* AlGa3S2Se4 in Cm: DFT (PBEsol) minimum optical phonon frequency ω_min at the Γ point (imaginary modes negative) 54.74 cm⁻¹